Simulation summary

ZrTiSe$_{4}$ (zirconium titanium selenide) (space group P2/m), uniaxial ε_[010] = -3%, ε$_{⊥}$ = 0 by HSE06+D3(BJ) → lowest optical phonon at the zone centre (negative if imaginary) -83.83 cm⁻¹
BiSbSTe2 (space group Cm), +1% uniaxial strain along [010] by r²SCAN+D3(BJ) → longest distance from Te to its first shell of neighbours 3.188 Å, mean transverse strain -0.320 %